Computed values

r2SCAN gives YHSe (space group P-6m2) a volume of 16.7 Å³ per atom.
r²SCAN+D4 gives Hg3O(NO3)N (space group P3m1) a formation energy of -0.14 eV per atom.
r2SCAN predicts that Ga2OF4 (space group P-1) has a shear modulus of 55 GPa and a Young's modulus of 138 GPa.
r²SCAN+U+rVV10 gives the (111) face of Cu(CO2)(BF4) (space group C2) a surface energy of 0.03 J/m².
HSE06 predicts that Rb6PdGe4Cl24 (space group Cm) has a calculated least direct gap of 2.71 eV and a calculated band gap with spin-orbit coupling of 2.57 eV.
a switching path (energies and Berry phases in r²SCAN+U) gives WMoO6 (space group P1) an ideal switching field of 39.8 MV/cm.
r²SCAN+rVV10 gives Ta4As3 (space group C2/m) a ratio of the second-greatest to the greatest of the three principal plasma energies of 0.70, a share of sunlight that a flat surface absorbs of 48 %, a transmittance of daylight through a film 10 nm thick of 27 %, a plasmonic quality −ε1/ε2 at 633 nm of 0.00, a reflectance at 633 nm of 49 % and a contrast of the reflectance between polarisations at 633 nm of 7 points.
SCAN gives tetragonal rutile VO2 a largest atomic moment of 0.88 μB, a magnetisation of 0.40 T, a size of the spin polarisation at Fermi level of 100 % and a lead of parallel spins over the best other order of 16 meV per magnetic atom.
r2SCAN gives Cu2GeTe2S (space group Imm2) a formation energy of -0.17 eV per atom.
r2SCAN gives Nb2Co3Sn2 (space group R3m) a shear modulus of 80 GPa and a Young's modulus of 209 GPa.
HSE06 predicts that MgBeSiO4 (space group Pnma) (temperature: 300) has a lattice thermal conductivity along c at 300 K by the Boltzmann equation in HSE06 of 27.09 W/(m K).
r²SCAN+U gives LiCuO2 (space group C2/m) (temperature: 300) a lattice thermal conductivity along c at 300 K by the Boltzmann equation in r2SCAN+U of 6.32 W/(m K).
r2SCAN predicts that MgZr(BO3)2 (space group R-3) has a share of the positive part of the expansion at 300 K that modes with a negative Grüneisen parameter cancel, by r2SCAN of 3 % and a mean linear thermal expansion at 300 K in the full quasi-harmonic approximation by r2SCAN of 6.6 10⁻⁶/K.
r²SCAN+rVV10 predicts that In4S5 (space group C2/m) has a shear modulus of 29 GPa and a Young's modulus of 75 GPa.
r²SCAN with the coupling to phonons predicts that ScZr2N2S2 (space group R-3m) (spin-orbit: if heavy) has a Sommerfeld coefficient γ in r2SCAN, with any correction for spin-orbit coupling of 5.68 mJ/(mol K²).
Boltzmann equation in PET-MAD, on a structure that the potential relaxed and DFT didn't predicts that ZnPtO3 (space group R-3) (temperature: 300) has a mean lattice thermal conductivity at 300 K by the Boltzmann equation in a learned potential of 9.96 W/(m K), a lattice thermal conductivity in its best direction at 300 K by the Boltzmann equation in a learned potential of 11.89 W/(m K), a lattice thermal conductivity in its worst direction at 300 K by the Boltzmann equation in a learned potential of 6.11 W/(m K), a ratio of the best direction's lattice thermal conductivity to the worst's at 300 K by the Boltzmann equation in a learned potential of 1.95, a mean lattice thermal conductivity with one isotope of each element at 300 K by the Boltzmann equation in a learned potential of 10.09 W/(m K) and a mean width of the phonons, as a share of their frequency, at 300 K by the Boltzmann equation in a learned potential of 1.17 %.
r²SCAN+rVV10 predicts that Li3CuO2F2 (101) (space group C2/m) has a surface energy of 0.38 J/m².
r2SCAN predicts that orthorhombic ZnSiN2 (space group Pna21) (temperature: 300, grain: 20) has a lattice thermal conductivity along c at 300 K by the Boltzmann equation in r2SCAN of 59.89 W/(m K).
r²SCAN+rVV10 gives WMoS4 (space group P-6m2) a density of 6.24 g/cm³, an energy above competing phases of 0 meV/atom and a cohesive energy of 5.40 eV/atom.
r²SCAN+D4 gives W2MoB3 (space group Cmcm) a density of 13.39 g/cm³, an energy above competing phases of 11 meV/atom and a states at Fermi level of 0.41 per eV per atom.
GW (G0W0 from r²SCAN) predicts that HgIn2Se2 (space group P-6m2) (start: r²SCAN) has a calculated band gap of 1.63 eV.
r2SCAN predicts that Fe5CoB2 (112) (space group Pmmm) has a surface energy of 2.63 J/m².
HSE06 predicts that ScAl(BO3)2 (space group R-3) (temperature: 300, grain: 20) has a lattice thermal conductivity along c at 300 K by the Boltzmann equation in HSE06 of 18.97 W/(m K).
r²SCANh predicts that ZnTiMoO6 (space group R3) has a calculated band gap of 3.92 eV.